{"formula": "W-Zr glass (48 at.% Zr, balance W)", "xc": "r2SCAN", "remark": "a learned potential made the glass; this method failed its lab check", "thermal conductivity at 100 K [W m-1 K-1]": 2.04, "thermal conductivity at 150 K [W m-1 K-1]": 2.91, "thermal conductivity at 200 K [W m-1 K-1]": 3.75, "thermal conductivity at 250 K [W m-1 K-1]": 4.58, "thermal conductivity at 400 K [W m-1 K-1]": 7.09, "thermal conductivity at 500 K [W m-1 K-1]": 8.80}
{"formula": "W-Ti-Al glass (17 at.% Ti and 15 at.% Al, balance W)", "xc": "r2SCAN", "remark": "a learned potential made the glass; some cells are partly ordered; this method failed its lab check", "thermal conductivity at 100 K [W m-1 K-1]": 1.89, "thermal conductivity at 150 K [W m-1 K-1]": 2.68, "thermal conductivity at 200 K [W m-1 K-1]": 3.46, "thermal conductivity at 250 K [W m-1 K-1]": 4.23, "thermal conductivity at 400 K [W m-1 K-1]": 6.53, "thermal conductivity at 500 K [W m-1 K-1]": 8.08}
{"formula": "amorphous Ni61Pt22B17", "xc": "r2SCAN", "remark": "a learned potential made the glass; this method failed its lab check", "thermal conductivity at 100 K [W m-1 K-1]": 3.14, "thermal conductivity at 150 K [W m-1 K-1]": 4.59, "thermal conductivity at 200 K [W m-1 K-1]": 6.03, "thermal conductivity at 250 K [W m-1 K-1]": 7.47, "thermal conductivity at 400 K [W m-1 K-1]": 11.9, "thermal conductivity at 500 K [W m-1 K-1]": 14.9}
{"formula": "Mo-Al glass (28 at.% Al, balance Mo)", "xc": "r2SCAN", "remark": "a learned potential made the glass; some cells are partly ordered; this method failed its lab check", "thermal conductivity at 600 K [W m-1 K-1]": 10.9}
{"formula": "W-Mo glass (37 at.% Mo, balance W)", "xc": "r2SCAN", "remark": "a learned potential made the glass; some cells are partly ordered; this method failed its lab check", "thermal conductivity at 100 K [W m-1 K-1]": 2.46, "thermal conductivity at 150 K [W m-1 K-1]": 3.52, "thermal conductivity at 200 K [W m-1 K-1]": 4.55, "thermal conductivity at 250 K [W m-1 K-1]": 5.59, "thermal conductivity at 400 K [W m-1 K-1]": 8.79, "thermal conductivity at 500 K [W m-1 K-1]": 11.0}
{"formula": "Zr-Ta-Si glass (25 at.% Ta and 20 at.% Si, balance Zr)", "xc": "r2SCAN", "remark": "a learned potential made the glass; this method failed its lab check", "thermal conductivity at 100 K [W m-1 K-1]": 1.73, "thermal conductivity at 150 K [W m-1 K-1]": 2.46, "thermal conductivity at 200 K [W m-1 K-1]": 3.17, "thermal conductivity at 250 K [W m-1 K-1]": 3.87, "thermal conductivity at 400 K [W m-1 K-1]": 6.02, "thermal conductivity at 500 K [W m-1 K-1]": 7.47}
{"formula": "W-Ir glass (37 at.% Ir, balance W)", "xc": "r2SCAN", "remark": "a learned potential made the glass; some cells are partly ordered; this method failed its lab check", "thermal conductivity at 600 K [W m-1 K-1]": 10.5}
{"formula": "Zr-Nb-B glass (22 at.% Nb and 10 at.% B, balance Zr)", "xc": "r2SCAN", "remark": "a learned potential made the glass; this method failed its lab check", "thermal conductivity at 100 K [W m-1 K-1]": 2.16, "thermal conductivity at 150 K [W m-1 K-1]": 3.04, "thermal conductivity at 200 K [W m-1 K-1]": 3.89, "thermal conductivity at 250 K [W m-1 K-1]": 4.73, "thermal conductivity at 400 K [W m-1 K-1]": 7.27, "thermal conductivity at 500 K [W m-1 K-1]": 9.00}
{"formula": "Ca-Al glass (45 at.% Al, balance Ca)", "xc": "r2SCAN", "remark": "a learned potential made the glass; this method failed its lab check", "thermal conductivity at 600 K [W m-1 K-1]": 6.36}
{"formula": "amorphous W58B37Ta5", "xc": "r2SCAN", "remark": "a learned potential made the glass; this method failed its lab check", "thermal conductivity at 600 K [W m-1 K-1]": 9.34}
{"formula": "CaMg glass (atomic ratio Ca:Mg = 70:30)", "xc": "r2SCAN", "remark": "a learned potential made the glass; this method failed its lab check", "thermal conductivity at 100 K [W m-1 K-1]": 4.33, "thermal conductivity at 150 K [W m-1 K-1]": 6.37, "thermal conductivity at 200 K [W m-1 K-1]": 8.39, "thermal conductivity at 250 K [W m-1 K-1]": 10.4, "thermal conductivity at 400 K [W m-1 K-1]": 16.2, "thermal conductivity at 500 K [W m-1 K-1]": 19.8}
{"formula": "amorphous Ti69Al25B6", "xc": "r2SCAN", "remark": "a learned potential made the glass; some cells are partly ordered; this method failed its lab check", "thermal conductivity at 600 K [W m-1 K-1]": 7.99}
{"formula": "Ni-P-Pt-Au glass (25 at.% P, 16 at.% Pt and 15 at.% Au, balance Ni)", "xc": "r2SCAN", "remark": "a learned potential made the glass; this method failed its lab check", "thermal conductivity at 600 K [W m-1 K-1]": 9.32}
{"formula": "NiTaB glass (atomic ratio Ni:Ta:B = 50:30:20)", "xc": "r2SCAN", "remark": "a learned potential made the glass; this method failed its lab check", "thermal conductivity at 100 K [W m-1 K-1]": 1.73, "thermal conductivity at 150 K [W m-1 K-1]": 2.45, "thermal conductivity at 200 K [W m-1 K-1]": 3.14, "thermal conductivity at 250 K [W m-1 K-1]": 3.83, "thermal conductivity at 400 K [W m-1 K-1]": 5.90, "thermal conductivity at 500 K [W m-1 K-1]": 7.31}
{"formula": "W-N-Al glass (21 at.% N and 5 at.% Al, balance W)", "xc": "r2SCAN", "remark": "a learned potential made the glass; this method failed its lab check", "thermal conductivity at 600 K [W m-1 K-1]": 8.70}
{"formula": "W-Zn glass (24 at.% Zn, balance W)", "xc": "r2SCAN", "remark": "a learned potential made the glass; some cells are partly ordered; this method failed its lab check", "thermal conductivity at 100 K [W m-1 K-1]": 1.93, "thermal conductivity at 150 K [W m-1 K-1]": 2.71, "thermal conductivity at 200 K [W m-1 K-1]": 3.45, "thermal conductivity at 250 K [W m-1 K-1]": 4.18, "thermal conductivity at 400 K [W m-1 K-1]": 6.37, "thermal conductivity at 500 K [W m-1 K-1]": 7.86}
{"formula": "amorphous Ca70Zr30", "xc": "r2SCAN", "remark": "a learned potential made the glass; the alloy has partly unmixed; this method failed its lab check", "thermal conductivity at 100 K [W m-1 K-1]": 2.44, "thermal conductivity at 150 K [W m-1 K-1]": 3.51, "thermal conductivity at 200 K [W m-1 K-1]": 4.55, "thermal conductivity at 250 K [W m-1 K-1]": 5.57, "thermal conductivity at 400 K [W m-1 K-1]": 8.56, "thermal conductivity at 500 K [W m-1 K-1]": 10.5}
{"formula": "Ni-N-Zr glass (27 at.% N and 19 at.% Zr, balance Ni)", "xc": "r2SCAN", "remark": "a learned potential made the glass; the alloy has partly unmixed; this method failed its lab check", "thermal conductivity at 100 K [W m-1 K-1]": 1.41, "thermal conductivity at 150 K [W m-1 K-1]": 1.98, "thermal conductivity at 200 K [W m-1 K-1]": 2.51, "thermal conductivity at 250 K [W m-1 K-1]": 3.03, "thermal conductivity at 400 K [W m-1 K-1]": 4.54, "thermal conductivity at 500 K [W m-1 K-1]": 5.55}
{"formula": "Zr-Al-Si glass (28 at.% Al and 21 at.% Si, balance Zr)", "xc": "r2SCAN", "remark": "a learned potential made the glass; this method failed its lab check", "thermal conductivity at 600 K [W m-1 K-1]": 7.48}
{"formula": "Ti-Al-W-Ta glass (30 at.% Al, 25 at.% W and 6 at.% Ta, balance Ti)", "xc": "r2SCAN", "remark": "a learned potential made the glass; some cells are partly ordered; this method failed its lab check", "thermal conductivity at 600 K [W m-1 K-1]": 8.42}
{"formula": "W-N-Al-Ir glass (33 at.% N, 13 at.% Al and 13 at.% Ir, balance W)", "xc": "r2SCAN", "remark": "a learned potential made the glass; this method failed its lab check", "thermal conductivity at 100 K [W m-1 K-1]": 1.06, "thermal conductivity at 150 K [W m-1 K-1]": 1.48, "thermal conductivity at 200 K [W m-1 K-1]": 1.88, "thermal conductivity at 250 K [W m-1 K-1]": 2.27, "thermal conductivity at 400 K [W m-1 K-1]": 3.41, "thermal conductivity at 500 K [W m-1 K-1]": 4.19}
{"formula": "Mo-Ti-P-Nb glass (16 at.% Ti, 14 at.% P and 12 at.% Nb, balance Mo)", "xc": "r2SCAN", "remark": "a learned potential made the glass; this method failed its lab check", "thermal conductivity at 600 K [W m-1 K-1]": 11.2}